First-principles data

According to a collision-limit estimate on PBE0-D3(BJ), the gas-phase reaction Lu(OiPr)3 → Lu(OiPr)2 + OiPr (remark: not checked against measurements) has an upper-bound log10 k(p→∞) at 200 °C, with k in s⁻¹ of -28.7, an upper-bound log10 k(p→∞) at 300 °C, with k in s⁻¹ of -20.5 and an upper-bound log10 k(p→∞) at 400 °C, with k in s⁻¹ of -14.6.

According to a collision-limit estimate on PBE0-D3(BJ), the gas-phase reaction SeMe(vinyl) → SeMe + vinyl (remark: not checked against measurements) has an upper-bound log10 k(p→∞) at 200 °C, with k in s⁻¹ of -15.0, an upper-bound log10 k(p→∞) at 300 °C, with k in s⁻¹ of -9.1 and an upper-bound log10 k(p→∞) at 400 °C, with k in s⁻¹ of -5.0.

According to a collision-limit estimate on ωB97M(2)//PBE0-D3(BJ), the gas-phase reaction Ti(MeCp)Et3 → Ti(MeCp)Et2 + Et (remark: not checked against measurements) has an upper-bound log10 k(p→∞) at 200 °C, with k in s⁻¹ of -4.8, an upper-bound log10 k(p→∞) at 300 °C, with k in s⁻¹ of -0.6 and an upper-bound log10 k(p→∞) at 400 °C, with k in s⁻¹ of 2.4.

At the a collision-limit estimate on ωB97M-V//PBE0-D3(BJ) level, the gas-phase reaction Zn(NH2)2 → Zn(NH2) + NH2 (remark: not checked against measurements) shows an upper-bound log10 k(p→∞) at 200 °C, with k in s⁻¹ of -21.5, an upper-bound log10 k(p→∞) at 300 °C, with k in s⁻¹ of -14.7 and an upper-bound log10 k(p→∞) at 400 °C, with k in s⁻¹ of -9.9.